Compound & System & Method & Remark & Result \\
\hline
interstitial Ge in Si-rich a-SiN:H (13 at.% H) & midgap Fermi level & r²SCAN+rVV10 on r²SCAN geometries & not checked against measurements; the glass is a bond-switching model; no lower charge was tried & energetically favored charge state 0.00 e \\
AbA Ac-stacked BP on WSSe, with the WSSe atomic planes S, W, Se from the bottom up & stacking notation starts at the bottom, capitals mark anions, common in-plane lattice imposed on the layers & DFT (LDA) & not checked against measurements & total energy relative to AbA Ba stacking 26.23 meV per unit cell; interlayer separation measured between the facing planes of atoms 3.752 Å; ΔV (top vacuum − bottom vacuum) 751.6 mV \\
fully dehydroxylated α-quartz SiO$_{2}$(0001) (siloxane-terminated) & band of the umbrella of CH3 bonded to Si (3 modes per cell) at the reacting site after the step SiMe3(NMe2) → SiMe3* + NMe2*, in-plane cell area of 1.4 nm² & DFT-PBEsol & not checked against measurements; the product may have lower forms & IR intensity per cell with the field normal to the surface 19 km/mol \\
bilayer of GaSe-type GaInS2 (S-In-Ga-S from the bottom) on PtSe2 in AbC AbbA stacking & stacking notation starts at the bottom, capitals mark anions, common in-plane lattice imposed on the layers & DFT (LDA) & not checked against measurements & valence band edge referenced to the upper vacuum level -5.183 eV; conduction band edge E$_{c}$ relative to the vacuum level on the upper side -4.188 eV \\